Computed values

DFT (PBEsol) run on ordered Na0.75Li0.25I [Pm-3m] (remark: doubtful: the cell and its end members may not have kept one structure) finished: energy of mixing ΔE_mix (reference states: NaI and LiI, both in space group Fm-3m) = 17.77 meV per atom